First-principles data

Q: What does r2SCAN give for a single Ag impurity in organosilicate low-k glass (SiCOH) with one methyl group for each three Si (in the -1 charge state, mean over the most stable site of each cell) (remark: the glass is a bond-switching model)?
A: The Ag Bader charge is 0.05 e and the net spin magnetization is 0.0 μB.